| compound | symmetry | theory | mean atomic volume [A^3/atom] |
|---|---|---|---|
| FePt3Co2 | Pmmm | EAM (force field) | 13 |